Calculated properties

TiN(001)/a-ZrO2/TiN(001) stack with 5.2 × 10¹⁴ cm⁻² of additional O, IF1 | DFT (r2SCAN) (remark: one small model of the interface; the same calculation in HSE06 failed its lab check) | electron Schottky barrier height at the metal/oxide interface: 1.78 eV
wurtzite GaN (P63mc), Na on Ga's site, charge 0, spin 1, about Cs symmetry, nucleus: Ga with 4 N at 1.93 to 1.94 Å, 1.94 Å from the atom with the most spin, mean of 2 alike, the lower in isotropic coupling's size of 2 such | DD-PBE0 on HSE06 geometries | ⁶⁹Ga quadrupolar coupling constant C_Q: 14.7 MHz | Voronoi spin population of the atom: -0.006 electrons
amorphous InGaZnO4 generated with a cooling rate of 3 K/ps, O atom (bonded to 2 In and 2 Zn; 3.82 Å from the defect) at interstitial H (charge -1; as H on metal; nearest metals Zn at 1.5 Å, Ga at 2.5 Å, Ga at 2.7 Å, In at 2.9 Å and Ga at 3.0 Å) | DFT (r2SCAN) (remark: such values missed their lab check; a learned potential made the glass; usually not the lowest form at this charge; includes a lasting rearrangement of the glass) | ¹⁷O quadrupole coupling constant (C_Q): -1.69 MHz | EFG tensor asymmetry: 0.27
adsorbate-free Si(100) with tilted dimers in a p(2×2) arrangement, band of the symmetric C-H stretch of CH3 bonded to N (the higher in wavenumber of 2 such; one mode per cell) at the reacting site after the step Hf(NEtMe)4 → Hf(NEtMe)3* + NEtMe*, 1.2 nm² per periodic cell | rev-vdW-DF2 (remark: not checked against measurements; the product may have lower forms) | I_IR per cell (E ⊥ surface): 0.1 km/mol
gas-phase dissociation W(OMe)2 → W(OMe) + OCH3 | ωB97M-V//ωB97X-D3(BJ) (remark: not checked against measurements; a ground state's spin is unsure) | BDE at 0 K: 5.16 eV
CCCCC on the (10-15) surface of ruthenium | rev-vdW-DF2 | net Bader charge of the adsorbate: -1.71 e | change in work function due to adsorption of one adsorbate per 1.35 nm²: 0.13 eV | maximum harmonic vibrational wavenumber of the adsorbate: 1277 cm-1
rutile GeO2 (P42/mnm), vacancy of Ge next to a vacancy of O, in its lowest form at each charge | DFT (r2SCAN) (remark: not checked against measurements) | transition level ε(-1/-2) measured from the VBM: 0.76 eV | pressure coefficient of the energy separation from the VBM up to the (-1/-2) level: 15 meV/GPa | pressure coefficient of E_C − ε(-1/-2): 37 meV/GPa
excess carbon atom in a-TaN, in one cell, at the highest saddle of the easiest endless path, with nearby atoms N 1.37, Ta 2.04, Ta 2.26, Ta 2.27 Å away, without zero-point energy | PBEsol on rescaled r2SCAN geometries (remark: not checked against measurements; for H in metallic glasses such barriers are mostly above the measured ones; a learned potential made the glass) | activation energy of permeation (per atom, from diamond): 3.34 eV | diffusion activation energy E_D: 3.38 eV
amorphous SiO2 bearing 4.1 OH groups per square nanometer, N atom (in C10H31N5Ta; bonded to 2 C and Ta; one of 4 alike) of reacted Ta(NMe2)5 (turned into C10H31N5Ta (with H from the slab, on O)), surface coverage 0.69 nm⁻² | PBEsol ΔSCF on r2SCAN+rVV10 geometries (remark: its lab check passed, but had no case like this; one small patch, and a learned potential made the glass; the surface is metastable, as it has a lower form; other products may be lower) | N 1s XPS peak position on a binding-energy scale zeroed at the adsorbate-free surface's vacuum level and calibrated with one measured line: 402.90 eV
NiSi2 (Fm-3m), (331) slab, outer planes as cut: Si/Ni/Si/Si at depths of 0.0/0.3/0.6/1.2 Å | rev-vdW-DF2 (remark: not checked against measurements; in this method the crystal is unstable against its neighbouring phases) | surface formation energy: 1.32 J/m^2
clean CoSi2(111) surface with Si–Co–Si trilayer termination, surface Co atom (bonded to 7 Si, and to Al of the adsorbate; 0.6 Å below the adsorbate-free surface's top heavy atom) beside reacted AlMe2(OiPr) (split into C4H10AlO (on Co and Si) and CH3 (on Si)), surface coverage 0.91 nm⁻² | RPBE ΔSCF on r2SCAN+rVV10 geometries (remark: its lab check passed, but had no case like this; its calibration, in a metal, may not carry over; other products may be lower) | BE(Co 2p3/2) relative to the Fermi edge with single-line experimental calibration: 778.58 eV
loss of one H atom from adsorbed CH2CHCHCO to the Rh(211) surface, leaving CHCHCHCO* and H* | harmonic transition-state theory on rev-vdW-DF2 (remark: this method missed its lab check on barriers) | log10(k_f/s⁻¹) at 200 °C: 8.4 | log10(k_f/s⁻¹) at 300 °C: 9.2 | log10(k_f/s⁻¹) at 400 °C: 9.7 | log10 of the reverse rate coefficient in s⁻¹ per surface site at 300 °C, for unit coverages of the reacting species: 7.3 | log10 of the reaction probability per gas-surface collision at 300 °C: 0.0